{"compound": "PtMgIn", "space_group": "F4̄3m", "method": "LDA", "remark": "doubtful", "mixing energy relative to PtIn₂ and PtMg₂ in the Fm3̄m structure [meV/atom]": -51.56}